Within r²SCAN+D3(BJ), Mg$_7$In$_4$Sn [P$\bar{3}$m1] is found to have a density of states within about 0.4 eV of the Fermi level of 0.313 states/eV per atom. LaNiAl [P21/c] was studied in MS-B86bl, where its density of states within about 0.4 eV of the Fermi level equals 0.569 states/eV per atom. A neutral selenium vacancy (VSe) (site 2 of 2) in TiPt$_2$S$_2$Se$_4$ [P$\bar{3}$m1] (36-atom cell) was studied in rMS-RPBEl, where its density of states within about 0.4 eV of the Fermi level equals 0.347 states/eV per atom. Sc5NO5 [C2/m] was studied in vdW-DF, where its density of states within about 0.4 eV of the Fermi level equals 0.254 states/eV per atom. Within DFT-HSE06, Mg$_6$Ga$_5$Al [Immm] is found to have a density of states within about 0.4 eV of the Fermi level of 0.301 states/eV per atom. Y$_8$Ge$_5$S [I$\bar{4}$] was studied in DFT-PBEsol, where its density of states within about 0.4 eV of the Fermi level equals 0.649 states/eV per atom. Co$_3$Si [I4/mmm] was studied in DFT-r2SCAN, where its density of states within about 0.4 eV of the Fermi level equals 0.653 states/eV per atom, its spin polarisation near the Fermi level equals -49.17 %, its shear modulus (Hill average) equals 103.9 GPa, its Young's modulus (Hill average) equals 270.4 GPa, its largest spin moment on one atom equals 1.790 μB and its Poisson's ratio (Hill average) equals 0.301. SnPtS2Te2 [P3m1] was studied in r²SCAN+D3(BJ), where its density of states within about 0.4 eV of the Fermi level equals 0.249 states/eV per atom. Sn$_4$P$_5$N$_3$ [R3] was studied in SG4, where its density of states within about 0.4 eV of the Fermi level equals 0.250 states/eV per atom. Zirconium-site titanium (TiZr) in ZrCuGa [F$\bar{4}$3m] (1 in 8) was studied in DFT-r2SCAN, where its density of states within about 0.4 eV of the Fermi level equals 0.202 states/eV per atom. Sr$_2$MgAu$_4$Ge$_3$ [P$\bar{4}$m2] was studied in TM, where its density of states within about 0.4 eV of the Fermi level equals 0.401 states/eV per atom. Fe substituting for Al in Y3AlO [R-3m] (1 in 7) was studied in DFT-HSE06, where its density of states within about 0.4 eV of the Fermi level equals 0.459 states/eV per atom, its spin polarisation near the Fermi level equals -3.76 % and its largest spin moment on one atom equals 3.333 μB.